{"formula": "UAs", "sg": "Fm-3m", "case": "(001) surface, 8.5 Å film", "xc": "r2SCAN meta-GGA", "remark": "doubtful: it includes the strain energy of another functional's geometry", "surface energy [J/m²]": 0.79}
{"formula": "tetragonal Cu2Pt3", "sg": "P4/m", "case": "(110) surface, 17.2-Å-thick slab", "xc": "MACE-MPA-0 (machine-learned potential)", "surface energy [J/m²]": 1.92}
{"formula": "monoclinic Ta2Sr2O7", "sg": "C2/m", "case": "(110) surface, 5.6-Å-thick slab", "xc": "r2SCAN meta-GGA", "surface energy [J/m²]": 0.70}
{"formula": "tetragonal Cu2CoZr", "sg": "I4/mmm", "case": "(100) surface, 7.2-Å-thick slab", "xc": "PET-OMat-S (machine-learned potential)", "surface energy [J/m²]": 1.91}
{"formula": "tetragonal Ru5Hf4Y", "sg": "P4/mmm", "case": "(110) surface, 6.9-Å-thick slab", "xc": "DFT (PBEsol)", "surface energy [J/m²]": 2.44}
{"formula": "KAuCl2", "sg": "C2/m", "case": "(100) surface, 16.3 Å film", "xc": "WC", "remark": "doubtful: it includes the strain energy of another functional's geometry", "surface energy [J/m²]": 0.06}
{"formula": "MgCu2Zn4", "sg": "R-3m", "case": "(0001) surface, 6.2 Å film", "xc": "r2SCAN+D3(BJ)-ATM", "surface energy [J/m²]": 1.35}
{"formula": "orthorhombic AgCo3Nb2", "sg": "Ama2", "case": "(010) surface, 4.1-Å-thick slab", "xc": "HSE06 hybrid DFT", "remark": "doubtful: it includes the strain energy of another functional's geometry", "surface energy [J/m²]": 0.76}
{"formula": "LaRuIrP2", "sg": "P4/nmm", "case": "(100) surface, 4.2 Å film", "xc": "r2SCAN+SOC", "remark": "doubtful: it includes the strain energy of another functional's geometry", "surface energy [J/m²]": 1.45}
{"formula": "ZrRuIrAl", "sg": "F-43m", "case": "(110) surface, 6.6 Å film", "xc": "vdW-DF3-opt1", "remark": "doubtful: it includes the strain energy of another functional's geometry", "surface energy [J/m²]": 2.44}
{"formula": "trigonal ZrY2N3", "sg": "P-3m1", "case": "(10-10) surface, 11.6-Å-thick slab", "xc": "r2SCAN meta-GGA", "surface energy [J/m²]": 2.34}
{"formula": "rhombohedral Zn2CdMg2Se5", "sg": "R3m", "case": "(11-20) surface, 8.2-Å-thick slab", "xc": "SevenNet-0 (machine-learned potential)", "surface energy [J/m²]": 0.36}
{"formula": "ZrAuZn2", "sg": "F-43m", "case": "(110) surface, 11.4 Å film", "xc": "DFT (PBEsol)", "surface energy [J/m²]": 1.38}
{"formula": "VRu3Si2", "sg": "P4/mmm", "case": "(110) surface, 8.2 Å film", "xc": "HSE06 hybrid DFT", "remark": "doubtful: it includes the strain energy of another functional's geometry", "surface energy [J/m²]": 2.10}
{"formula": "OsSbTe", "sg": "P21/c", "case": "(110) surface, 8.9 Å film", "xc": "r2SCAN meta-GGA", "surface energy [J/m²]": 1.51}
{"formula": "trigonal Bi2CaO6", "sg": "P-31m", "case": "(11-20) surface, 5.5-Å-thick slab", "xc": "MACE-MPA-0 (machine-learned potential)", "surface energy [J/m²]": 0.80}
{"formula": "low-temperature orthorhombic NaCN", "sg": "Pmmn", "case": "(001) surface, 14.6 Å film", "xc": "r2SCAN meta-GGA", "surface energy [J/m²]": 0.49}
{"formula": "tetragonal AlZn3Zr4", "sg": "P4/mmm", "case": "(110) surface, 6.5-Å-thick slab", "xc": "r2SCAN meta-GGA", "surface energy [J/m²]": 1.71}
{"formula": "orthorhombic PtTa", "sg": "Cmcm", "case": "(110) surface, 10.8-Å-thick slab", "xc": "r2SCAN meta-GGA", "surface energy [J/m²]": 2.21}
{"formula": "hexagonal InAg2Au3", "sg": "P-6m2", "case": "(11-20) surface, 5.9-Å-thick slab", "xc": "SevenNet-l3i5 (machine-learned potential)", "remark": "doubtful: the cells may differ in a second way, such as a distortion that only some of them made, so their differences needn't come from the stated change", "surface energy [J/m²]": 0.61}
{"formula": "Mg3ScNi4", "sg": "P4/mmm", "case": "(110) surface, 10.9 Å film", "xc": "GAM", "remark": "doubtful: it includes the strain energy of another functional's geometry", "surface energy [J/m²]": 1.51}
{"formula": "K2Ni3S4", "sg": "Fddd", "case": "(010) surface, 9.9 Å film", "xc": "r2SCAN meta-GGA", "surface energy [J/m²]": 0.96}
{"formula": "tetragonal PdTi4", "sg": "I4/mmm", "case": "(001) surface, 8.5-Å-thick slab", "xc": "HSE06 hybrid DFT", "remark": "doubtful: it includes the strain energy of another functional's geometry", "surface energy [J/m²]": 1.59}
{"formula": "orthorhombic VWO4", "sg": "Pmn2_1", "case": "(010) surface, 9.4-Å-thick slab", "xc": "r2SCAN+rVV10", "remark": "doubtful: it includes the strain energy of another functional's geometry", "surface energy [J/m²]": 1.42}